Computed values

Crystal; Case; Method; Remark; Total electron ionization cross section at 70 eV [Å²]; Total electron ionization cross section at 100 eV [Å²]; Total electron ionization cross section at 200 eV [Å²]; Total electron ionization cross section at 500 eV [Å²]; Total electron ionization cross section at 1000 eV [Å²]
gaseous TiClBr; name: bromochlorotitanium; binary-encounter-Bethe (BEB) theory on G0W0 levels//ωB97X-D3(BJ); not checked against measurements; 11.7; 11.1; 8.58; 4.94; 2.98
gaseous BBr2I; name: dibromoiodoborane; binary-encounter-Bethe (BEB) theory on G0W0 levels//ωB97X-D3(BJ); not checked against measurements; 15.4; 14.2; 10.5; 5.80; 3.43
gaseous Se(NHMe)2; name: bis(methylamido)selenium; binary-encounter-Bethe (BEB) theory on G0W0 levels//ωB97X-D3(BJ); not checked against measurements; 15.8; 15.2; 11.9; 6.87; 4.14
gaseous Mo(CO)3(PF3); name: tricarbonyl(trifluorophosphine)molybdenum; binary-encounter-Bethe (BEB) theory on G0W0 levels//ωB97X-D3(BJ); not checked against measurements; 20.7; 21.1; 18.0; 11.2; 6.99